compound & case & theory & mean distance to the nearest neighbour [Å] & height between the outermost atoms [Å] & distance from a replaced site to the nearest atom of the rest of the film [Å] \\
\hline
InAl$_2$P$_2$As & (100) slab, thickness: approx. 8 Å, indexing: ordered cell, substitution: N for outermost As & GGA-PBEsol & 2.284 & 6.697 & 1.848 \\